First-principles data

| compound | symmetry | system | method | result |
|---|---|---|---|---|
| ordered Hf0.5Ti0.5SnS4 | P3m1 | - | r2SCAN+D3(BJ) | hole mass (harmonic mean over directions) 1.344 m_e |
| pyrite-type MgTe2 | Pa-3 | - | PBEsol | lowest optical phonon at the zone centre (negative if imaginary) 52.90 cm⁻¹; birefringence (extraordinary less ordinary index) 0.000 |
| FeNi2B | Pnma | +1% biaxial strain in the (001) plane | r²SCAN | density of states within about 0.4 eV of the Fermi level 0.588 states/eV per atom; spin polarisation near the Fermi level -42.28 %; largest spin moment on one atom 2.790 μB |
| Al6AsP5 | Cm | +2% uniaxial strain along [001] | r²SCAN | lattice constant a 6.754 Å; lattice constant b 11.61 Å; lattice constant c 6.876 Å; density 2.573 g/cm³; mean distance to the nearest neighbour 2.379 Å; shortest distance from As to its first shell of neighbours 2.436 Å |
| V2CrRh9 | P4/mmm | - | PBEsol | bulk modulus 281 GPa |
| Mn14CrCo | P4/mmm | - | PBEsol | volume 10.4 Å³ per atom |
| PtCu5Co4 | P3m1 | - | EAM (force field) | volume 11.8 Å³ per atom |
| MgMn2C | R3m | - | SevenNet-0 (machine-learned potential) | lowest optical phonon at the zone centre (negative if imaginary) 144.3 cm⁻¹ |